Computed values

ordered Sn₀.₂₅Ge₀.₇₅Te [Cm]; PBEsol; calculated smallest direct gap: 0.294 eV
SiWO₅ [I4mm]; r2SCAN+D3(BJ); calculated smallest direct gap: 2.123 eV
beta-quartz SiO₂, -1% biaxial strain in the (11-20) plane; PBE (remark: doubtful); direction-averaged hole mass m_h (harmonic mean): 3.010 m0
CuAuAg₆In₄ [Cm]; LDA; electronic density of states near the Fermi level (within about 0.4 eV): 0.282 states/eV per atom